Simulation summary

At the r2SCAN level, MgZrPt4Ga2 (Amm2) (+3% biaxial strain in the (001) plane, other dimensions held) shows an electronic DOS in a window of about ±0.2 eV centered on the Fermi energy of 0.348 states/eV per atom and a mean in-plane stress σ∥ (positive = tensile) of 9.623 GPa. According to r2SCAN, Au1 Cd4 (I4/m) (same cell size and shape as AuAg₄) has an electronic DOS in a window of about ±0.2 eV centered on the Fermi energy of 0.261 states/eV per atom. According to r2SCAN+SOC, Cu3 Si1 (Fm3̄m) (same cell size and shape as Fe₃Si) has an electronic DOS in a window of about ±0.2 eV centered on the Fermi energy of 0.204 states/eV per atom. At the r2SCAN level, Ag1 Cu4 Ru2 (R3m) (ε_biax = +1.5% in the (0001) plane) shows an electronic DOS in a window of about ±0.2 eV centered on the Fermi energy of 0.823 states/eV per atom, a ΔE vs. the undeformed cell of 6.764 meV/atom and a mean in-plane stress σ∥ (positive = tensile) of 5.426 GPa. At the HSEsol level, Hf5Mn4Cu (P4/mmm) shows an electronic DOS in a window of about ±0.2 eV centered on the Fermi energy of 0.626 states/eV per atom, a degree of spin polarisation around EF of -44.23 % and a maximum local spin moment of 3.345 μ_B. At the r2SCAN level, Co1 Fe4 Ni1 Pd2 (P4/mmm) shows an electronic DOS in a window of about ±0.2 eV centered on the Fermi energy of 0.687 states/eV per atom, a degree of spin polarisation around EF of -64.00 % and a maximum local spin moment of 3.005 μ_B. According to PBEsol, Al1 Co4 Ti5 (P4/mmm) has an electronic DOS in a window of about ±0.2 eV centered on the Fermi energy of 0.997 states/eV per atom, a degree of spin polarisation around EF of 13.23 % and a maximum local spin moment of 0.595 μ_B. At the LDA level, Pt1 Si4 (Ccce) (pressure: 2.5 GPa) shows an electronic DOS in a window of about ±0.2 eV centered on the Fermi energy of 0.106 states/eV per atom. According to AM05, Y2ZrN3 (P-3m1) has an electronic DOS in a window of about ±0.2 eV centered on the Fermi energy of 0.190 states/eV per atom. At the PBEsol level, Cu1 P1 Pt5 (P4/mmm) shows an electronic DOS in a window of about ±0.2 eV centered on the Fermi energy of 0.772 states/eV per atom. According to optB88-vdW, Ag1 Mo1 Nb2 Ru4 (P4/mmm) (ε_biax = -2% in the (001) plane) has an electronic DOS in a window of about ±0.2 eV centered on the Fermi energy of 0.847 states/eV per atom. According to LDA, VGa2 (P6222) has an electronic DOS in a window of about ±0.2 eV centered on the Fermi energy of 0.881 states/eV per atom.